First-principles data

Compound & Space group & Case & Method & Remark & Result \\
\hline
amorphous indium gallium zinc oxide with an atomic ratio of In:Ga:Zn = 3:1:2 & - & Zn atom (bonded to 6 O; 3.48 Å from the defect) at an O vacancy holding one H (charge -1; as H on metal; the missing O was bonded to 1 In and 2 Zn; nearest metals Zn at 1.8 Å, In at 1.9 Å, Zn at 1.9 Å, In at 3.1 Å and Ga at 3.5 Å) & LAK on r²SCAN geometries & such values missed their lab check; a learned potential made the glass; it may ionize in a larger cell; metals trap two of the electrons, and in HSE06 such forms are almost never as stable as charge +1; the sign means little, as η is near 1 & C_Q(⁶⁷Zn) -9.4 MHz \\
InP & F-43m & ordered alloy with Te on 1 of 8 P sites, neutral In8P7Te cell of symmetry F-43m, in tension along [111], other stresses relaxed & r²SCAN & not checked against measurements; earlier instabilities weren't tested & ideal tensile strength (first maximum of the true stress) 9.76 GPa; critical engineering strain ε$_c$ at peak tensile stress 16.7 %; relative change in theoretical tensile strength σ$_{th}$ vs. the pure host -22.5 % \\
P21/c-phase ZrO$_2$ with 3.12% of the cation sites taken by V and 1.56% of the anion sites taken by N & - & cell and ions relaxed to zero stress, single Zr$_{31}$VO$_{63}$N SQS cell & r²SCAN+rVV10 & not checked against measurements & B$_{VRH}$ 167 GPa; Hill average of the shear modulus, μ$_H$ 90 GPa \\
amorphous indium gallium zinc oxide with an atomic ratio of In:Ga:Zn = 3:1:1 & - & In atom (bonded to 5 O; to 6 O without the defect; 2.57 Å from the defect) at an O vacancy (charge 0; the missing O was bonded to 4 In; nearest metals In at 1.8 Å, In at 2.1 Å, In at 2.4 Å, In at 2.6 Å and In at 3.8 Å) & r²SCAN & such values missed their lab check, which had only other elements; a learned potential made the glass & C_Q(¹¹⁵In) -203 MHz; η (EFG) 0.75 \\
4H-SiC (P63mc) with O on 1.56% of the C sites (7.6×10²⁰ cm⁻³) & - & periodic array of neutral dopants, site beside 4 Si (quasi-cubic), at the undoped r2SCAN lattice, site symmetry m, no spin-orbit coupling & TASK on r²SCAN geometries & not checked against measurements; another form is close in energy, and other methods may prefer it; one dopant per cell can't show mixed charge states & no. of free carriers per dopant (host conduction or valence band) 0.00 \\
MoO$_2$Cl$_2$(ads) → MoOCl$_2$(ads) + O(ads) on Mo$_3$Si(110) (Si termination, Mo precoverage 17.7 nm⁻²) & - & A = 1.35 nm² & harmonic transition-state theory on r²SCAN+rVV10//rev-vdW-DF2 & the same calculation in rev-vdW-DF2 missed its lab check on clean surfaces' barriers; an adsorbed state may be short-lived; it may split as it lands; the barrier may be far too high, as the path may not begin at the reactant's lowest pose; may be too fast, as any rise to the separated fragments isn't counted & log10 of the forward rate constant in s⁻¹ at 200 °C 7.0; log10 of the forward rate constant in s⁻¹ at 300 °C 8.0; log10 of the forward rate constant in s⁻¹ at 400 °C 8.6 \\
interstitial O near the interface of SiO2 on the polar faces of 4H-SiC & - & 3.1 Å into the amorphous SiO2 from interface 1, the Si face, (0001), of 4H-SiC against SiO2, bonded to 1 O + 1 Si at charge 0, bonded to 2 Si at charge -2 & HISS & one site in one model; the same calculation in HSE06 missed its lab check & 0/-2 trap level above the valence band edge of 4H-SiC 1.79 eV \\
the reaction Ti(CH3CH(CH3)O)4* → Ti(CH3CH(CH3)O)3(CH3C(CH3)O)* + H* on Si-terminated C54-TiSi2(111) precovered with 8.8 Si per nm² & - & 1.82 nm² cell & RPBE//rev-vdW-DF2 & the barrier may be too high, as the path starts above the reactants' lowest state; the search may have missed a lower arrangement of the layer; it binds differently on the clean surface & TS energy shift, covered minus clean surface, gas-referenced -0.06 eV \\